| formula | symmetry | system | method | remark | result |
|---|---|---|---|---|---|
| Mo | Im3̄m, #229 | ordered alloy formed by replacing 1 out of every 16 Mo atoms with Cr, charge-neutral Mo₁₅Cr cell with Pm-3m symmetry | PBEsol | - | mean lattice parameter ⟨a⟩ (host-cell basis) 3.115 Å |
| product complex of the gas-phase ligand exchange ReCl5 + SiH3N(CH3)2 → Re(N(CH3)2)Cl4 + SiH3Cl | - | triplet electronic state | PW6B95-D3(BJ)//ωB97X-D3(BJ) | not checked against measurements; strong spin-orbit coupling is left out | H_rel (298 K, separated reactants as zero) -120.9 kJ/mol |
| amorphous indium-zinc oxide (1:2 In:Zn) | - | Zn atom (bonded to 4 O at 1.96 to 1.99 Å), melt-quench model no. 6, without defects | r²SCAN with semicore states | such values missed their lab check; a learned potential made the glass | ⁶⁷Zn NMR quadrupolar coupling parameter C_Q -10.4 MHz |
| 2×1-reconstructed Si(100) surface with each dimer atom capped by a single hydrogen atom | - | reaction Si-H* + Zr(MeCp)2Me(OMe) → Si-Zr(MeCp)2(OMe)* + CH4 (ligand exchange on a hydrogen-ended surface), simulation box cross-sectional area: 1.18 nm2 | rev-vdW-DF2//r²SCAN+rVV10 | not checked against measurements | energy of adsorption of the unreacted species (exothermic taken as negative) -0.68 eV; final-state energy with the by-product desorbed, referenced to the isolated reactants -0.89 eV; ΔE_rxn (separated reactants → separated products, best site found) -1.40 eV; energy of the adsorbed products relative to the separated reactants, prior to desorption -1.03 eV; desorption energy of the gas-phase product 0.14 eV |
| alpha-Al₂O₃ | R3̄c, #167 | yttrium at the aluminum position paired with the oxygen self-interstitial, charge -1, spin 1/2, about C1 symmetry, nucleus: O with 3 Al at 1.79 to 1.90 Å and 1 Y at 2.11 Å, 3.86 Å from the atom with the most spin | HSE06 | this charge is never the stable one | isotropic ¹⁷O hyperfine constant A_iso -11.3 MHz; A_dip(¹⁷O) (A∥ = A_iso + 2A_dip) -5.63 MHz; ¹⁷O quadrupolar coupling constant CQ 3.31 MHz; asymmetry parameter η 0.26; site spin magnetisation (Voronoi-cell integration) 0.029 electrons; l = 0 projected spin population in the atom's PAW sphere 0.001 electrons |
| one Ca atom on a free-standing 1H-WSe₂ sheet with a WSe3 vacancy complex cut from the top side, three Se neighbours of the missing W being absent | - | - | rev-vdW-DF2 on r²SCAN+rVV10 geometries | the same calculation in r2SCAN+rVV10 missed its lab check | binding strength at the deepest site, measured from the isolated atom (positive if bound) 3.91 eV; penetration transition-state energy vs. free atom -2.93 eV; ΔE_min (ref. adatom on pristine sheet) -3.27 eV; ΔETS for passing through the sheet (ref. adatom on pristine sheet) -2.28 eV |
| m-HfO₂ | - | niobium at the hafnium position paired with silicon at the hafnium position, charge 0, spin 1/2, about C1 symmetry, nucleus: Hf with 7 O at 2.09 to 2.25 Å, 3.44 Å from the atom with the most spin | HSE06 | - | site spin magnetisation (Voronoi-cell integration) 0.005 electrons; d-orbital spin population in the atom's PAW sphere 0.005 electrons |
| C-on-Si substitutional center near the interface of SiO₂ with the polar basal planes of 4H-SiC | - | a-SiO₂/4H-SiC(0001) Si-face, interface 1, 2.1 Å into the a-SiO₂, site bonded to 4 O | HSE06 | one site in one model | net spin magnetic moment in charge state +1 1 μB; shortest bond distance from the C atom, to a neighbouring O, charge state +1 1.271 Å; atomic charge of C in the intrinsic atomic orbital basis, charge state +1 0.83 e; largest local magnetic moment by Hirshfeld analysis, on O, charge state +1 0.86 μB |
| monoclinic ZrO₂ | P2₁/c, #14 | selenium at the oxygen position, O site surrounded by 4 Zr atoms averaging 2.21 Å away, m_tot(q = +4) = 0 μB, m_tot(q = +3) = 1 μB, q = +3 not in its ground-state configuration | DD-r²SCAN | it has rearranged away from the named sites; one charge is never the lowest (negative U); such values missed their lab check | structural relaxation energy of the q = +4 state from the atomic positions of the q = +3 state 2.21 eV; dimensionless Huang–Rhys coupling constant S for the defect relaxing in charge state +4 from its charge +3 geometry 49; effective mode energy in charge state +4, one-dimensional +4/+3 configuration coordinate 43 meV; structural relaxation energy of the q = +3 state from the atomic positions of the q = +4 state 1.92 eV; dimensionless Huang–Rhys coupling constant S for the defect relaxing in charge state +3 from its charge +4 geometry 61; effective mode energy in charge state +3, one-dimensional +4/+3 configuration coordinate 29 meV |
| InGaZnO₄ | - | O PKA, layered, Ga/Zn-ordered structure, axes b < a < c, bonded to 3 In and 1 Zn, 182-atom cell at 0 K, kicked along [0.04 1 0.49], 31° from pointing at a bonded neighbour, on a line that passes 1.1 Å from the O atom 2.6 Å ahead | r²SCAN molecular dynamics | this method missed its lab check in oxides; may be off, as a trajectory didn't conserve energy well; from the kinematics of one head-on collision with a free atom | threshold Xe ion energy for any lasting displacement damage 50.9 eV; E_min of electrons to transfer Ed (any surviving defect) 128 keV |
| Al on Ga's site near the interface of amorphous Al2O3 on amorphous InGaZnO4 | - | 6.3 Å into the amorphous InGaZnO4 from interface 1, at a site bonded to 4 O, Fermi level at the VBM of amorphous InGaZnO4, against fcc Al and α-Ga | HSE06 | one site in one model; a hybrid's energy for a metal is a doubtful reference; not checked against measurements | E_form(q = 0) -2.73 eV |
| tetragonal NbAl₃ | I4/mmm, #139 | one S atom captured by the Al monovacancy, most favorable of the nonequivalent Al sites, S surrounded by 4 Nb and 8 Al, counting the cost of creating the vacancy, chemical potentials of S from gaseous S₂ and of Al from its elemental phase | r²SCAN+rVV10 on rescaled r²SCAN geometries | not checked against measurements | energy of solution ΔE_sol (ZPE not included) 1.04 eV; solution energy including r2SCAN zero-point energy 1.06 eV |
| reaction Rh(hfac)(CO)2* → Rh(CO)2* + hfac* on Rh(211) precovered with 5.6 Al per nm² | - | 1.78 nm² cell, hfac: hexafluoroacetylacetonate | harmonic transition-state theory on rev-vdW-DF2 | this method missed its lab check on clean surfaces' barriers; it may split as it lands; may be too fast, as any rise to the separated fragments isn't counted; DFT didn't follow the whole path | log10 of the forward rate constant in s⁻¹ at 200 °C -7.3; log10 of the forward rate constant in s⁻¹ at 300 °C -3.7; log10 of the forward rate constant in s⁻¹ at 400 °C -1.1 |
| interstitial H in amorphous In2O3 (in cells of 150 atoms) | - | 150-atom supercell, sample 1 | HISS | a learned potential made the glass; the activation energy is too high, to judge by measurements on In-Ga-Zn oxides | percolation barrier for migration, referenced to the deepest site, charge +1 1.33 eV |
| bare Ta(110) slab | - | surface Ta atom (bonded to 10 Ta, and to 2 C and Mo of the adsorbate; level with the adsorbate-free surface's top heavy atom) beside the adsorbed product of the step Mo(CO)6 → Mo(CO)5* + CO*, areal coverage of 0.81 per square nanometer | r²SCAN+rVV10 | the product may have lower forms | length of the shortest tantalum–tantalum bond 2.75 Å; largest bonded Ta–Ta distance 3.64 Å; distance from surface Ta to the bonded C atom of the adsorbate 2.11 Å; distance from surface Ta to the bonded Mo atom of the adsorbate 2.72 Å |
| OH-terminated amorphous Ta₂O₅ (4.7 OH nm⁻²) | - | reaction O-TaCl4* + H2O → O-TaCl3(OH)* + HCl (co-reactant's ligand exchange; following O-H* + TaCl5 → O-TaCl4* + HCl; the grafted Ta is bonded to one O of the surface; one surface proton has also moved), simulation box cross-sectional area: 1.27 nm2 | transition-state theory on r²SCAN+rVV10 | this method missed its lab check on barriers; one patch of a glass that a learned potential made; the barrier may be largely the molecule's release from another site; the products lie above the transition state; the reference surface relaxed to a lower form | log10 reaction rate (s⁻¹ per free site, from the gas, 1 Torr, 200 °C) 1.9; log10 reaction rate (s⁻¹ per free site, from the gas, 1 Torr, 300 °C) 1.9; log10 reaction rate (s⁻¹ per free site, from the gas, 1 Torr, 400 °C) 1.9; log10 surface reaction rate constant (s⁻¹, from the adsorbed state, 100 °C) 0.0; log10 surface reaction rate constant (s⁻¹, from the adsorbed state, 200 °C) 2.5; log10 surface reaction rate constant (s⁻¹, from the adsorbed state, 300 °C) 4.2 |